an extra Br atom in amorphous W2N, in one cell, at the most stable site, with nearby atoms W 2.55, W 2.68, W 2.73, N 2.89, W 2.93, W 2.95, W 3.21 Å away | r2SCAN meta-GGA (remark: a most stable site has a host atom moved to another place, and a lower one may have been missed; a learned potential made the glass) | q_Bader(Br): -0.55 e | approximate partial atomic volume of bromine: 20.4 Å³ | largest displacement of any host atom (here N): 2.69 Å
rock-salt MgO, N_O–Sc_Mg center, most stable geometry for each charge state | DD-r2SCAN (remark: not checked against measurements) | defect relaxation volume for q = 0: 7.1 Å³ | lowest (most negative or least positive) strain derivative of the formation energy among defect orientations, (001) biaxial tension, q = 0: -115 meV/% | (dE_f/dε_∥)_max over orientations, (001) biaxial strain, tension positive, q = 0: -107 meV/% | strain derivative of the defect formation energy for uniaxial stress along [110] (tensile strain positive), charge state 0, minimum over defect orientations: -54 meV/% | strain sensitivity of the defect formation energy under [110] uniaxial tensile stress, signed maximum over orientations (q = 0): -50 meV/%